Simulation summary

* CaFe5 (P6/mmm): BEEF-vdW net magnetization 1.91 μB/atom
* CoPt2Fe (P4/mmm): r2SCAN net magnetization 1.50 μB/atom
* Fe2NiSn (P4/mmm): r2SCAN net magnetization 1.41 μB/atom
* Sc3FeO6 (Cmc21), ferromagnetic (001) planes stacked antiferromagnetically: MS0 net magnetization 0.00 μB/atom
* RbMgCrF6 (P312): r2SCAN net magnetization 0.33 μB/atom
* TiTaFeCo (F-43m), (001)-plane biaxial strain: -1%: HSE06 (remark: doubtful) net magnetization 0.46 μB/atom
* Ba2OsP2 (I4/mmm), P = 1 GPa: PBEsol net magnetization 0.05 μB/atom
* β-Mn2V2O7 (C2/m): r2SCAN+SOC net magnetization 0.91 μB/atom
* KCoF3 (P4/mmm), -0.75% uniaxial strain parallel to [001]: HSE06 net magnetization 0.00 μB/atom
* Co2PtNi3 (R-3m): r2SCAN net magnetization 1.09 μB/atom
* Ce2GeCl2 (P-3m1), P = 4 GPa: r2SCAN+D3(BJ) net magnetization 0.37 μB/atom
* V3Pd7 (C2/m), spins ferromagnetic: PBEsol net magnetization 0.32 μB/atom